Simulation summary

r2SCAN+D3(BJ) run on IrTeBr (space group P3m1) (remark: without LO-TO splitting) finished: top zone-centre optical mode = 229 cm⁻¹
MACE-MPA-0 (machine-learned potential) run on ordered Hg₀.₅Zn₀.₅Se₀.₅S₀.₅ (space group Cc), -1.2% uniaxial strain along [010] (remark: without LO-TO splitting) finished: top zone-centre optical mode = 270 cm⁻¹
rVV10 run on ytterbium oxychloride (space group R3̄m) (remark: doubtful: two programs disagree under rVV10; without LO-TO splitting) finished: top zone-centre optical mode = 435 cm⁻¹
r2SCAN+D3(BJ)-ATM run on SrZrP₂O₈ (space group C2/m) (remark: without LO-TO splitting) finished: top zone-centre optical mode = 1208 cm⁻¹